{"compound": "a-Al2O3 on a-InGaZnO4", "system": "Al atom (bonded to 3 O at 1.72 to 1.87 Å and 1 N at 1.82 Å; bonded to the added N; 2.0 Å into the amorphous Al2O3 from the interface) at an O vacancy with added N (charge -1; 1.8 Å into the amorphous Al2O3 from the interface) in a stack", "method": "HSE06 ΔSCF", "remark": "atoms' shifts narrowly missed their lab check; one small model of the interface; the frozen core made Al's shifts 12% off in test molecules", "defect-induced shift in the Al 2p binding energy of the same atom [eV]": -1.10}
{"compound": "Si3N4/Al0.25Ga0.75N (polar faces)", "system": "Al atom (bonded to 3 N at 1.76 to 1.89 Å; 2.2 Å from the defect's centre; 1.1 Å into the Al0.25Ga0.75N from the interface at the N face (000-1) of Al0.25Ga0.75N) at an N vacancy (charge +1; 3.3 Å into the Al0.25Ga0.75N from the interface at the N face (000-1) of Al0.25Ga0.75N) in a stack", "method": "PBEsol ΔSCF on HSE06 geometries", "remark": "atoms' shifts narrowly missed their lab check; one small model of the interface; the frozen core made Al's shifts 12% off in test molecules", "defect-induced shift in the Al 2p binding energy of the same atom [eV]": 0.88, "Al 2p ΔBE, initial-state part (with defect minus without, same atom) [eV]": 1.11, "final-state (screening) contribution to the Al 2p binding energy shift relative to the same atom in the defect-free structure [eV]": -0.23}
{"compound": "amorphous Al2O3 film with TiN(001) top and bottom electrodes", "system": "Al atom (bonded to 1 N at 1.81 Å and 3 O at 1.81 to 1.84 Å; bonded to the added N; 3.6 Å into the amorphous Al2O3 from the electrode's outer plane) at N on O's site (2.1 Å into the amorphous Al2O3 from the electrode's outer plane) in a stack", "method": "PBEsol ΔSCF on r2SCAN geometries", "remark": "atoms' shifts narrowly missed their lab check; one small model of the interface; the stack has a lower, rebuilt form; the shift's zero is unsure by a few tenths of an eV; the frozen core made Al's shifts 12% off in test molecules", "ΔEB(Al 2p) relative to the mean EB 3 to 5.5 Å from the metal in amorphous Al2O3 without the defect [eV]": -0.59, "initial-state binding-energy shift ΔE_init of Al 2p w.r.t. the site average in pristine a-Al2O3 at a distance of 3 to 5.5 Å from the metal [eV]": -0.43, "core-hole screening contribution to the Al 2p binding energy shift, referenced to the average over sites 3–5.5 Å from the metal in defect-free a-Al2O3 [eV]": -0.16}
{"compound": "baddeleyite-type hafnium oxide", "system": "Al_Hf–Lu_Hf center, charge -2, atom: Al with 6 O at 1.86 to 2.11 Å, part of the defect", "method": "HSE06 ΔSCF on r2SCAN geometries", "remark": "such values missed their lab check, which had only other elements", "ΔEB(Al 2p) relative to Al_Hf (q = -1) [eV]": -0.38}
{"compound": "a-Al2O3 on a-In3GaZn2O8", "system": "Al atom (bonded to 3 O at 1.76 to 1.86 Å and 1 Al at 2.77 Å; 1.5 Å from the defect's centre; 2.0 Å into the amorphous Al2O3 from the interface) at an O vacancy (charge 0; 2.1 Å into the amorphous Al2O3 from the interface) in a stack", "method": "r2SCAN ΔSCF on HSE06 geometries", "remark": "atoms' shifts narrowly missed their lab check; one small model of the interface; the frozen core made Al's shifts 12% off in test molecules", "defect-induced shift in the Al 2p binding energy of the same atom [eV]": -0.34}
{"compound": "Al2SiO5/GaN(0001) stack", "system": "Al atom (bonded to 5 O at 1.75 to 1.96 Å; bonded to the added O; 2.8 Å into the amorphous Al2SiO5 from the interface at the Ga face (0001) of GaN) at a Ga dangling bond (backed by three N) with added OH (charge 0; 0.2 Å into the amorphous Al2SiO5 from the interface at the Ga face (0001) of GaN) in a stack", "method": "PBEsol ΔSCF on HSE06 geometries", "remark": "atoms' shifts narrowly missed their lab check; one small model of the interface; the frozen core made Al's shifts 12% off in test molecules", "aluminum 2p binding energy minus its average over the interior of the amorphous Al2SiO5 lacking the defect [eV]": -0.79, "initial-state contribution to the Al 2p core-level shift relative to the mean line position inside defect-free amorphous Al2SiO5 [eV]": -0.74, "final-state contribution to the Al 2p core-level shift relative to the mean line inside defect-free amorphous Al2SiO5 [eV]": -0.05}
{"compound": "Al0.25Ga0.75As coherently grown on (001)-oriented GaAs", "system": "Al atom (bonded to 1 Ga at 2.39 Å and 3 As at 2.46 to 2.47 Å; bonded to the added Ga; 3.5 Å into the Al0.25Ga0.75As from the interface) at Ga on As's site (charge -2; 5.0 Å into the Al0.25Ga0.75As from the interface) in a stack", "method": "HSE06 ΔSCF", "remark": "atoms' shifts narrowly missed their lab check; one small model of the interface; the alloy is an ordered stand-in; the frozen core made Al's shifts 12% off in test molecules", "defect-induced shift in the Al 2p binding energy of the same atom [eV]": -1.37}
{"compound": "wurtzite aluminum nitride", "space_group": "P63mc, #186", "system": "Li_Al–H_i center, charge -1, atom: Al with 4 N at 1.84 to 1.92 Å and 1 Li at 2.57 Å, 2.6 Å from the defect", "method": "PBEsol ΔSCF on r2SCAN geometries", "remark": "such values missed their lab check, which had only other elements", "Al 2p core-level shift (CLS) referenced to the ideal bulk crystal [eV]": -0.69}
{"compound": "Al2O3/Al0.25Ga0.75N(0001) stack", "system": "Al atom (bonded to 5 O at 1.78 to 1.89 Å; 1.7 Å from the defect's centre; 4.2 Å into the amorphous Al2O3 from the interface at the Ga face (0001) of Al0.25Ga0.75N) at an O vacancy (charge +2; 2.7 Å into the amorphous Al2O3 from the interface at the Ga face (0001) of Al0.25Ga0.75N) in a stack", "method": "HSE06 ΔSCF", "remark": "atoms' shifts narrowly missed their lab check; one small model of the interface; the glass has partly ordered; the frozen core made Al's shifts 12% off in test molecules", "defect-induced shift in the Al 2p binding energy of the same atom [eV]": 1.48}
{"compound": "a-ZrO2 on a-Al2O3", "system": "Al atom (bonded to 4 O at 1.76 to 1.82 Å; 2.7 Å from the defect's centre; 3.1 Å into the amorphous Al2O3 from the interface) at an O vacancy (charge +2; 4.2 Å into the amorphous Al2O3 from the interface) in a stack", "method": "HSE06 ΔSCF", "remark": "atoms' shifts narrowly missed their lab check; one small model of the interface; includes a wider rearrangement of the stack; the frozen core made Al's shifts 12% off in test molecules", "aluminum 2p binding energy minus its average over the interior of the amorphous Al2O3 lacking the defect [eV]": 0.24}
{"compound": "amorphous Al2O3 on (-201) β-Ga2O3", "system": "Al atom (bonded to 2 F at 1.78 to 1.92 Å and 3 O at 1.78 to 1.83 Å; bonded to the added F; 0.6 Å into the amorphous Al2O3 from the interface) at an O vacancy with added 2 F (charge 0; 0.9 Å into the amorphous Al2O3 from the interface) in a stack", "method": "HSE06 ΔSCF", "remark": "atoms' shifts narrowly missed their lab check; one small model of the interface; the glass has partly ordered; the frozen core made Al's shifts 12% off in test molecules", "defect-induced shift in the Al 2p binding energy of the same atom [eV]": 0.47}
{"compound": "rhombohedral perovskite lanthanum aluminate", "system": "Sr_La defect, charge -1, atom: Al with 6 O at 1.89 to 1.92 Å, 3.3 Å from the defect", "method": "HSE06 ΔSCF on r2SCAN geometries", "remark": "such values missed their lab check, which had only other elements", "Al 2p core-level shift (CLS) referenced to the ideal bulk crystal [eV]": -0.10}
{"compound": "a-HfO2 on a-Al2O3", "system": "Al atom (bonded to 5 O at 1.74 to 2.03 Å; 3.1 Å from the defect's centre; 0.9 Å into the amorphous Al2O3 from the interface) at an O vacancy with added H (charge +1; 0.5 Å into the amorphous HfO2 from the interface) in a stack", "method": "PBEsol ΔSCF on HSE06 geometries", "remark": "atoms' shifts narrowly missed their lab check; one small model of the interface; includes a wider rearrangement of the stack; atoms move off their sites; the frozen core made Al's shifts 12% off in test molecules", "defect-induced shift in the Al 2p binding energy of the same atom [eV]": 0.17, "Al 2p ΔBE, initial-state part (with defect minus without, same atom) [eV]": 0.18, "final-state (screening) contribution to the Al 2p binding energy shift relative to the same atom in the defect-free structure [eV]": -0.01}
{"compound": "alpha-Al2O3", "space_group": "R-3c", "system": "Ge on Al's site next to Zr on Al's site, charge -2, atom: Al with 3 O at 1.79 Å, 2.5 Å from the defect", "method": "PBEsol ΔSCF on r2SCAN geometries", "remark": "such values missed their lab check, which had only other elements; less sure, as charge may have moved towards the hole", "Al 2p core-level shift (CLS) referenced to the ideal bulk crystal [eV]": -1.19}
{"compound": "amorphous Al2O3 between TaN(001) electrodes with 4.8 more O per nm²", "system": "Al atom (bonded to 1 F at 1.71 Å and 3 O at 1.75 to 1.79 Å; bonded to the added F; 3.5 Å into the amorphous Al2O3 from the electrode's outer plane) at interstitial F (2.0 Å into the amorphous Al2O3 from the electrode's outer plane) in a stack", "method": "LAK ΔSCF on r2SCAN geometries", "remark": "atoms' shifts narrowly missed their lab check; one small model of the interface; the stack has a lower, rebuilt form; the shift's zero is unsure by a few tenths of an eV; the frozen core made Al's shifts 12% off in test molecules", "ΔEB(Al 2p) relative to the mean EB 3 to 5.5 Å from the metal in amorphous Al2O3 without the defect [eV]": 0.63}
{"compound": "Al2O3 on GaN(0001)", "system": "Al atom (bonded to 4 O at 1.66 to 1.92 Å; 2.3 Å from the defect's centre; 4.2 Å into the amorphous Al2O3 from the interface at the N face (000-1) of GaN) at interstitial H (charge +1; 2.1 Å into the amorphous Al2O3 from the interface at the N face (000-1) of GaN) in a stack", "method": "r2SCAN ΔSCF on HSE06 geometries", "remark": "atoms' shifts narrowly missed their lab check; one small model of the interface; the glass has partly ordered; includes a wider rearrangement of the stack; the frozen core made Al's shifts 12% off in test molecules", "aluminum 2p binding energy minus its average over the interior of the amorphous Al2O3 lacking the defect [eV]": 0.25}
{"compound": "zinc-blende ZnS", "space_group": "F-43m", "system": "Al on Zn's site next to a vacancy of S, charge -1, atom: Al with 3 S at 2.32 to 2.43 Å and 1 Zn at 2.49 Å, part of the defect", "method": "PBEsol ΔSCF on r2SCAN geometries", "remark": "such values missed their lab check, which had only other elements", "ΔEB(Al 2p) relative to Al_Zn (q = +1) [eV]": -1.61}
{"compound": "hexagonal lanthanum oxide", "space_group": "P-3m1, #164", "system": "Al_La–V_O center, charge +2, on the O site with 6 La at 2.73 Å and the O site with 4 La at 2.37 to 2.45 Å, atom: Al with 4 O at 1.80 to 1.82 Å, part of the defect", "method": "HSE06 ΔSCF on r2SCAN geometries", "remark": "such values missed their lab check, which had only other elements", "ΔEB(Al 2p) relative to Al_La (q = 0) [eV]": 0.10}
{"compound": "wurtzite GaN", "space_group": "P63mc", "system": "Al on Ga's site next to Ge on Ga's site, charge +1, atom: Al with 4 N at 1.88 to 1.94 Å, part of the defect", "method": "r2SCAN ΔSCF", "remark": "such values missed their lab check, which had only other elements", "ΔEB(Al 2p) relative to Al_Ga (q = 0) [eV]": 0.50, "initial-state contribution to the Al 2p core-level shift relative to substitutional Al on the Ga site in charge state 0 [eV]": 0.50, "final-state relaxation contribution to the Al 2p BE shift (reference: Al on the Ga sublattice at charge 0) [eV]": 0.00}
{"compound": "amorphous Al2O3 between Mo(110) electrodes", "system": "Al atom (bonded to 3 O at 1.79 to 1.91 Å and 2 Mo at 2.66 to 2.97 Å; 2.3 Å into the amorphous Al2O3 from the electrode's outer plane) in a stack", "method": "PBEsol ΔSCF on r2SCAN geometries", "remark": "atoms' shifts narrowly missed their lab check; one small model of the interface; the stack has a lower, rebuilt form; the shift's zero is unsure by a few tenths of an eV; the frozen core made Al's shifts 12% off in test molecules", "Al 2p XPS chemical shift referenced to the average binding energy of amorphous Al2O3 sites 3 to 5.5 Å from the metal [eV]": -1.49, "initial-state contribution to the Al 2p core-level shift relative to the mean line in the amorphous Al2O3 at 3 to 5.5 Å from the metal [eV]": -0.38, "Al 2p final-state shift vs. the mean BE in a-Al2O3 at 3–5.5 Å from the metal [eV]": -1.11}
{"compound": "non-crystalline Al2O3 on (001)-oriented In2O3 in the bixbyite structure", "system": "Al atom (bonded to 3 O at 1.74 to 1.81 Å and 1 Al at 2.69 Å; 1.5 Å from the defect's centre; 0.9 Å into the amorphous Al2O3 from the interface) at an O vacancy (charge 0; 1.9 Å into the amorphous Al2O3 from the interface) in a stack", "method": "r2SCAN ΔSCF on HSE06 geometries", "remark": "atoms' shifts narrowly missed their lab check; one small model of the interface; the frozen core made Al's shifts 12% off in test molecules", "defect-induced shift in the Al 2p binding energy of the same atom [eV]": -0.94}
{"compound": "pseudomorphic Al0.25Ga0.75N on GaN(0001)", "system": "Al atom (bonded to 3 N at 1.81 to 1.82 Å; 2.4 Å from the defect's centre; 0.8 Å into the Al0.25Ga0.75N from the interface at the N face (000-1) of GaN) at an N vacancy (charge +3; 1.6 Å into the Al0.25Ga0.75N from the interface at the N face (000-1) of GaN) in a stack", "method": "PBEsol ΔSCF on HSE06 geometries", "remark": "atoms' shifts narrowly missed their lab check; one small model of the interface; the alloy is an ordered stand-in; a final state kept from drawing electrons into an empty level; the frozen core made Al's shifts 12% off in test molecules", "defect-induced shift in the Al 2p binding energy of the same atom [eV]": 1.60, "Al 2p ΔBE, initial-state part (with defect minus without, same atom) [eV]": 1.70, "final-state (screening) contribution to the Al 2p binding energy shift relative to the same atom in the defect-free structure [eV]": -0.10}
{"compound": "HZO (HfZrO4)", "space_group": "Pc, #7", "system": "Al_Hf–Y_Hf center, polar orthorhombic phase, Hf and Zr in alternate (001) planes, charge -2, atom: Al with 6 O at 1.90 to 2.05 Å, part of the defect", "method": "PBEsol ΔSCF on r2SCAN geometries", "remark": "such values missed their lab check, which had only other elements", "ΔEB(Al 2p) relative to Al_Hf (q = -1) [eV]": -0.23}
{"compound": "cubic yttrium oxide", "space_group": "Ia-3, #206", "system": "Al_Y–V_O center, charge -2, on the Y site with 6 O at 2.25 to 2.33 Å, atom: Al with 2 O at 1.83 Å, part of the defect", "method": "r2SCAN ΔSCF", "remark": "such values missed their lab check, which had only other elements", "ΔEB(Al 2p) relative to Al_Y (q = 0) [eV]": -2.59, "initial-state contribution to the Al 2p core-level shift relative to substitutional Al on the Y site in charge state 0 [eV]": -1.47, "final-state relaxation contribution to the Al 2p BE shift (reference: Al on the Y sublattice at charge 0) [eV]": -1.12}